Computed values

Crystal & System & Functional & Anion switching displacement relative to the cations (mean) [Å] & Effective charge per anion over the polarisation reversal path [e] \\
\hline
cation-codoped polar orthorhombic HfO$_2$ containing La (3.12% of cation sites) and Nb (3.12% of cation sites) & zero pressure, single Hf$_{30}$LaNbO$_{64}$ SQS realization, uniform (no nucleation or domain walls) switching through the tetragonal phase & r²SCAN+rVV10 & 0.571 & -1.95 \\
polar o-ZrO$_2$ with 6.25% of the cations replaced by Gd and 1.56% of the O sites left vacant as compensation & (111)-oriented film at +2% epitaxial strain, biaxial, one Zr$_{30}$Gd$_2$O$_{63}$ special quasirandom structure, uniform switching in which polar layers become spacers and vice versa & r²SCAN+rVV10 & 0.464 & -1.99 \\